Computed values

Task: estimate the LAK on r2SCAN geometries result for an O atom (bonded to 2 In and 2 Zn; 3.80 Å from the defect) at an O vacancy holding two H (charge +2; as one H on metal and a hydroxyl; the missing O was bonded to 3 In and 1 Ga; nearest metals In at 2.1 Å, In at 2.2 Å, Ga at 2.3 Å, In at 2.4 Å and Ga at 3.4 Å) in InGaZnO4 with an amorphous structure (remark: such values missed their lab check; a learned potential made the glass).
Answer: ¹⁷O quadrupole coupling constant (C_Q) 3.24 MHz